Computed values

With rev-vdW-DF2, we obtain for the band of the O-H stretch of OH bonded to Ge (one mode per cell) at the reacting site before the step Ge-O-H* + Hf(NMe2)4 → Ge-O-Hf(NMe2)3* + HNMe2 (earlier: GeCl4 binds at O-H and loses Cl as HCl, then H2O replaces the grafted group's Cl with OH, releasing HCl (three times)) on OH-terminated α-cristobalite SiO2(101) with 4.9 single Si-OH groups per nm² (1.6 nm² surface cell) a bond length averaged over the stretching bonds of 0.974 Å.